DFT results

C on N's site in a stack of monoclinic HfO2(010) between TiN(001) electrodes with 3.7 more O per nm², in the electrode's outer plane at interface 1, at a site bonded to 5 Ti, 9.4×10¹³ per cm²; LAK (remark: one site in one model; not checked against measurements); formation energy at the electrode's Fermi level (against graphite and N2 molecules) 2.20 eV
interstitial oxygen in an m-ZrO2(010) stack contacted on both sides by TiN(001) electrodes, 2.0 Å from the outermost electrode layer at interface 1, areal density 9.2×10¹³ cm⁻²; DFT-r2SCAN (remark: one site in one model; the defect moves or rebonds away from this site; not checked against measurements); formation energy at the electrode's Fermi level (against O2 molecules) -5.53 eV
interstitial H in a stack of amorphous SiO2 sandwiched between Mo(110) electrodes, with an excess of 1.8 O per nm², depth in electrode 3.8 Å (from interface 1), sheet density 8.9×10¹³ cm⁻²; LAK (remark: one site in one model; includes a wider rearrangement of the stack; not checked against measurements); formation energy at the electrode's Fermi level (against H2 molecules) 0.34 eV
O substituting for N in a stack of amorphous Ta2O5 sandwiched between TiN(001) electrodes, in the electrode, 4.2 Å from interface 1, coordinated by 6 Ti, 8.6×10¹³ cm⁻²; LAK (remark: one site in one model; not checked against measurements); formation energy at the electrode's Fermi level (against O2 molecules and N2 molecules) -1.79 eV
interstitial O in a stack of monoclinic HfO2(001) between TaN(001) electrodes, 1.9 Å from the electrode's outer plane at interface 1, 7.5×10¹³ per cm²; DFT-PBEsol (remark: one site in one model; the defect moves or rebonds away from this site; not checked against measurements); formation energy at the electrode's Fermi level (against O2 molecules) -6.09 eV
La on Ti's site in a stack of orthorhombic Hf0.5Zr0.5O2 between TiN(111) electrodes with 5.6 more O per nm², in the electrode's outer plane at interface 1, at a site bonded to 3 N + 3 O, 6.3×10¹³ per cm²; DFT-PBEsol (remark: one site in one model; not checked against measurements); formation energy at the electrode's Fermi level (against double hcp La and hcp Ti) 2.04 eV
oxygen vacancy in an Mo(110)/m-HfO2(010)/Mo(110) electrode stack, interface 1, m-HfO2 side, 6.2 Å from the electrode's surface plane, site bonded to 3 Hf, 9.4×10¹³ /cm²; DFT-r2SCAN (remark: one site in one model; only metastable here; not checked against measurements); formation energy at the electrode's Fermi level (against O2 molecules) 6.70 eV; scavenging energy to move this site's O into the electrode (negative if favourable) (between the electrode's inner atoms) 5.92 eV; energy to move this site's O to the nearer interface (negative if favourable) 2.01 eV
Cl substituting for O in a stack of amorphous HfO2 sandwiched between Ti3AlC(001) electrodes, 1.9 Å from the outermost atomic plane of the electrode at interface 1, coordinated by 1 Al and 2 Hf, 7.2×10¹³ cm⁻²; LAK (remark: one site in one model; includes a wider rearrangement of the stack; far spins add noise; not checked against measurements); formation energy at the electrode's Fermi level (against Cl2 molecules and O2 molecules) 4.45 eV
interstitial H in a stack of orthorhombic Hf0.5Zr0.5O2 between W(001) electrodes with 6.0 more O per nm², at an areal concentration of 7.5 × 10¹³ cm⁻² in the electrode's outer atomic plane at interface 1; DFT-HSE06 (remark: one site in one model; not checked against measurements); formation energy at the electrode's Fermi level (against H2 molecules) -0.32 eV
O vacancy in amorphous HfO2 stack with Pt(111) electrodes, 4-fold Hf-coordinated site in a-HfO2, 9.4 Å from the electrode's outermost plane at interface 1, 9.9×10¹³ cm⁻²; LAK (remark: one site in one model; includes a wider rearrangement of the stack; a lone defect's would differ; run without spin; not checked against measurements); formation energy at the electrode's Fermi level (against O2 molecules) 2.54 eV; scavenging energy to move this site's O into the electrode (negative if favourable) (between the electrode's inner atoms) 3.50 eV
O vacancy in TaN(001)/a-Al2O3/TaN(001), 3-fold Al-coordinated site in a-Al2O3, 8.8 Å from the electrode's outermost plane at interface 2, 8.0×10¹³ cm⁻²; LAK (remark: one site in one model; includes another atom's leaving its site; includes a wider rearrangement of the stack; not checked against measurements); formation energy at the electrode's Fermi level (against O2 molecules) 6.06 eV; energy to move this site's O to the nearer interface (negative if favourable) 0.55 eV